{"compound": "hexafluoroacetylacetone (enol) adsorbed on bare θ-TaN(0001), ending in Ta", "system": "molecular adsorption, coverage 1.12 nm⁻²", "method": "vdW-DF2", "remark": "the surface is metastable, as it has a lower form; at best metastable, as a reacted form is lower in r2SCAN+rVV10", "min. d(O–Ta), adsorbate O to surface Ta [angstrom]": 2.14}